Computed values

rev-vdW-DF2 gives adsorbed SiH₃CH₃ on Si-terminated tetragonal MoSi₂(112) a vibrational zero-point energy change accompanying adsorption of 0.01 eV, a net atoms-in-molecules (AIM) charge of the adsorbate of -0.03 e, a work function shift on adsorption at 1 adsorbate per 1.24 nm² of -0.08 eV and a highest adsorbate normal-mode frequency (harmonic approximation) of 3021 cm^-1.

rev-vdW-DF2 gives CH₃C(CH₂)OH on Rh(211) a vibrational zero-point energy change accompanying adsorption of 0.02 eV, a net atoms-in-molecules (AIM) charge of the adsorbate of 0.00 e, a work function shift on adsorption at 1 adsorbate per 1.07 nm² of -0.60 eV and a highest adsorbate normal-mode frequency (harmonic approximation) of 3471 cm^-1.

rev-vdW-DF2 gives Ru(cymene)(chd) adsorbed on Ru(10-11) (chd: 1,3-cyclohexadiene, cymene: p-cymene) a vibrational zero-point energy change accompanying adsorption of -0.14 eV, a net atoms-in-molecules (AIM) charge of the adsorbate of -0.13 e, a work function shift on adsorption at 1 adsorbate per 1.59 nm² of -1.23 eV and a highest adsorbate normal-mode frequency (harmonic approximation) of 3083 cm^-1.

rev-vdW-DF2 gives CH₃Br on Mo(321) a vibrational zero-point energy change accompanying adsorption of 0 eV, a net atoms-in-molecules (AIM) charge of the adsorbate of -0.09 e, a work function shift on adsorption at 1 adsorbate per 1.11 nm² of -0.64 eV and a highest adsorbate normal-mode frequency (harmonic approximation) of 3118 cm^-1.

rev-vdW-DF2 predicts that AlCpI2 adsorbed on Al/Ir-terminated IrAl(110) (remark: some starts fell apart, so it may be short-lived) has a vibrational zero-point energy change accompanying adsorption of -0.01 eV, a net atoms-in-molecules (AIM) charge of the adsorbate of -0.12 e, a work function shift on adsorption at 1 adsorbate per 1.02 nm² of -0.23 eV and a highest adsorbate normal-mode frequency (harmonic approximation) of 3071 cm^-1.

rev-vdW-DF2 predicts that HCHO* on Si-terminated PtSi(011) (setting with b < a < c) has a vibrational zero-point energy change accompanying adsorption of 0.11 eV, a net atoms-in-molecules (AIM) charge of the adsorbate of -1.33 e, a work function shift on adsorption at 1 adsorbate per 1.58 nm² of -0.13 eV and a highest adsorbate normal-mode frequency (harmonic approximation) of 3002 cm^-1.

rev-vdW-DF2 predicts that HCl adsorbed on the Si-terminated TaSi₂(101̄2) surface has a vibrational zero-point energy change accompanying adsorption of 0.02 eV, a net atoms-in-molecules (AIM) charge of the adsorbate of -0.08 e, a work function shift on adsorption at 1 adsorbate per 1.53 nm² of 0.23 eV and a highest adsorbate normal-mode frequency (harmonic approximation) of 2523 cm^-1.

rev-vdW-DF2 gives SiH3Cl adsorbed on Si-terminated MnP-type RhSi(011) (axes b < a < c) (remark: some starts fell apart, so it may be short-lived) a vibrational zero-point energy change accompanying adsorption of -0.01 eV, a net atoms-in-molecules (AIM) charge of the adsorbate of -0.01 e, a work function shift on adsorption at 1 adsorbate per 1.58 nm² of 0.29 eV and a highest adsorbate normal-mode frequency (harmonic approximation) of 2124 cm^-1.